A defect pair of a N-for-As substitution and a Si-for-Ga substitution in ZB GaAs (charge 0, spin 1/2, about Cs symmetry, nucleus: As with 1 Si at 2.45 Å and 3 Ga at 2.48 to 2.51 Å, 2.45 Å from the atom with the most spin, mean of 2 alike) was studied in HSE (remark: this charge is never the stable one; probably depends on the cell's size; rough, as it's sensitive to the k-mesh; the isotropic part lacks core polarization; in a test radical the isotropic part was over 25% off the all-electron value), where its isotropic ⁷⁵As hyperfine coupling a equals 127 MHz and its axial ⁷⁵As hyperfine coupling b (A∥ = a + 2b) equals 5.75 MHz.